LaPb₆Bi [Fm-3m, cubic] was studied in r2SCAN meta-GGA, where its shear modulus equals 12 GPa and its Young's modulus equals 32 GPa.

SrBPO₅ [P3₁21, trigonal] was studied in HSE06 hybrid DFT, where its calculated least direct gap equals 7.43 eV.